Crystal; Space group; Case; Theory; Remark; Result; experiment
GaIrTi₆; No. 200; -; DFT (r2SCAN); -; atomic volume 16.0 A^3/atom; -
Fe2Ga2Se5; C2/m; -; r²SCAN+rVV10; -; total magnetic moment per atom 0.00 μB per atom; -
Ag₈F₂₈NiSc₄Zn₃; No. 2; -; DFT (r2SCAN); the magnetic order is undecided; total magnetic moment per atom 0.05 μB per atom; -
ClISr; No. 62; -; r²SCAN+rVV10; -; "ρ_calc 4.53 g cm⁻³; energy above the lowest-energy combination of other phases -34 meV/atom; atomisation energy per atom 4.04 eV per atom"; ClISr (phase not stated): density 4.1 g/cm³ (Eu2+-doped)
In₂Li₂S₆Si; No. 9; -; DFT (r2SCAN); -; ΔH_f -1.04 eV per atom; -
CdAsP; P41212; -; r²SCAN+rVV10; -; "ρ_calc 4.85 g cm⁻³; energy above the lowest-energy combination of other phases 32 meV/atom; atomisation energy per atom 2.77 eV per atom"; -
trirutile CrO₆Ta₂; No. 136; -; DFT (r2SCAN); -; "largest site-resolved magnetic moment 2.47 Bohr magnetons; spontaneous magnetization 0.00 T; energy by which FM order is favored over the best competing order -18 meV per magnetic atom"; -
Ti2GaO; P63/mmc; (10-12) surface; DFT-PBEsol; -; specific surface energy 1.68 J/m2; -
ScPt8; I4/mmm; -; DFT-PBEsol; -; atomic volume 15.2 A^3/atom; -
NbRe; No. 65; (010) face; DFT (r2SCAN); -; specific surface energy 2.77 J/m2; -
orthorhombic magnesium germanium nitride; No. 33; neutral missing nitrogen atom (V(N)); DFT (r2SCAN); -; total magnetic moment difference (cell with one vacancy minus perfect cell) 1 Bohr magnetons; -
Ge3Te4; R-3m; -; optB88-vdW; -; atomic volume 28.3 A^3/atom; -
S₂₇SnZn₂₆; No. 216; -; r²SCANh; -; total magnetic moment per atom 0.00 μB per atom; -
Aurivillius-phase calcium bismuth tantalate; No. 36; -; r²SCAN+U, scaled to measurement; -; Mn²⁺ luminescence energy from r2SCAN+U 2.03 eV; -
Co2Si-type Pd₂Sn; -; -; DFT (r2SCAN); -; energy cost of the most favourable interchange of two atoms of different species 1.94 eV; -
CoTc₅; No. 65; -; DFT (r2SCAN); -; "largest site-resolved magnetic moment 1.34 Bohr magnetons; spontaneous magnetization 0.00 T; absolute spin polarisation at the Fermi level 0.00 %; energy by which FM order is favored over the best competing order -12 meV per magnetic atom"; -